Simulation summary

| formula | symmetry | case | theory | surface formation energy [J m⁻²] |
|---|---|---|---|---|
| CdAl4O7(31-1) | C2/c | - | r2SCAN meta-GGA | 1.5 |
| Y11Ag4In9 | Cmmm | (010) surface | r2SCAN meta-GGA | 1.2 |